compound & space group & system & method & remark & E_surf [J/m^2] & measured \\
\hline
TaSiC2(11-20) surface & P3m1 & 6.4 Å film & MACE-MPA-0 (machine-learned potential) & - & 1.7 & - \\
wurtzite boron nitride(10-10) surface & - & 6.6 Å film & PET-OMat-S (machine-learned potential) & - & -0.6 & - \\
příbramite (CuSbSe2) & Pnma & (010) surface, 4.0 Å film & PBE & - & 0.1 & - \\
GeTi2O6 & C2 & (001) surface, 5.9 Å film & PET-MAD-S 1.6 (machine-learned potential) & - & 1.8 & - \\
rock-salt HfC & Fm-3m & (001) surface, 20.7 Å film & PBE & - & 1.9 & HfC (phase not stated): mean surface energy 2.13 J/m² (1723 K, multiphase equilibrium) \\
α-cristobalite-like carbon dioxide(001) surface & - & 16.9 Å film & PBE & - & -0.7 & - \\
ZrHfO4 & I-4m2 & (100) surface, 6.0 Å film & PBEsol & doubtful: it includes the strain energy of another functional's geometry & 1.0 & - \\
ZrRuN2(11-20) surface & R-3m & 9.9 Å film & rev-vdW-DF2 & doubtful: it includes the strain energy of another functional's geometry & 3.2 & - \\
AgReO4 & I41/a & (001) surface, 8.7 Å film & PW91 & doubtful: it includes the strain energy of another functional's geometry & 0.2 & - \\
Mg2HgZnTe4(11-20) surface & R3m & 4.6 Å film & RPBE & doubtful: it includes the strain energy of another functional's geometry & 0.2 & - \\
LiCrRu2(110) surface & Fm-3m & 6.2 Å film & MACE-MPA-0 (machine-learned potential) & - & 1.8 & - \\
TiNbRu4Al2(10-10) surface & R-3m & 6.3 Å film & PBE & - & 2.7 & - \\
antimony arsenide(11-20) surface & R3m & 10.1 Å film & r2SCAN & - & 0.5 & - \\
cubic gallium antimonide(110) surface & - & 4.4 Å film & LDA & doubtful: it includes the strain energy of another functional's geometry & 0.6 & - \\
CoNiAl2(001) surface & P21 & 18.3 Å film & vdW-DF2 & doubtful: it includes the strain energy of another functional's geometry & 2.0 & - \\
AlSc4N5(100) surface & I4/m & 3.5 Å film & r2SCAN & - & 1.8 & - \\
CoCuAl(100) surface & I4mm & 4.3 Å film & r2SCAN & doubtful: it includes the strain energy of another functional's geometry & 2.4 & - \\
monoclinic zirconia(010) surface & P21/c & 10.4 Å film & WC & doubtful: it includes the strain energy of another functional's geometry & 2.6 & ZrO2 (monoclinic, P21/c): mean surface energy 1.9 J/m² (surface enthalpy, derived from experimental data) \\
pyrite FeS2 & Pa-3 & (001) surface, 8.0 Å film & PBE & doubtful: it includes the strain energy of another functional's geometry & 1.3 & - \\
lithium niobate(001) surface & C2/c & 9.8 Å film & WC & doubtful: it includes the strain energy of another functional's geometry & 2.5 & - \\
RuIr(11-20) surface & R-3m & 9.5 Å film & PET-OMAD-S (machine-learned potential) & - & 3.3 & - \\
CsCd4P3(11-20) surface & R-3m & 8.7 Å film & r2SCAN & - & 0.4 & - \\
InGaMgO4(11-20) surface & R3m & 5.0 Å film & r2SCAN & doubtful: it includes the strain energy of another functional's geometry & 1.4 & - \\
InGaAsSb & R3m & (11-20) surface, 6.6 Å film & PBE & - & 0.5 & - \\
Co3Pd2(110) surface & I4/mmm & 3.7 Å film & PBEsol & - & 2.2 & - \\
In3P2As(11-20) surface & P3m1 & 8.5 Å film & PET-OMAD-S (machine-learned potential) & - & 0.6 & - \\
InGaAl2N4 & Cm & (010) surface, 4.8 Å film & PET-OMAD-S+D3(BJ) (machine-learned potential) & - & 2.3 & - \\
tungsten(311) surface & Im-3m & 3.8 Å film & PET-OMAD-S (machine-learned potential) & - & 3.8 & W (bcc, Im-3m): mean surface energy 2.8 J/m² \\
FeCoSi4(11-20) surface & R-3m & 7.6 Å film & PBEsol & doubtful & 1.9 & - \\
rutile-type palladium(II) fluoride(100) surface & - & 9.6 Å film & PET-MAD-S 1.6 (machine-learned potential) & - & 0.7 & - \\
Ni2HgSi(110) surface & P4/mmm & 12.1 Å film & PBE & - & 0.9 & - \\
SnCO4(100) surface & I-4 & 7.3 Å film & PBE+D3 & doubtful: it includes the strain energy of another functional's geometry & 0.7 & - \\